Simulation summary

rev-vdW-DF2 gives InGeSbS in No. 156 a bulk modulus of 29 GPa. rVV10 gives the zirconium tungsten sulfide ZrWS4 in No. 10 a bulk modulus of 45 GPa. PET-OMat-S (machine-learned potential) gives SnGe2C in R3m a bulk modulus of 77 GPa. DFT-PBEsol gives ScLaPS in No. 160 a bulk modulus of 91 GPa.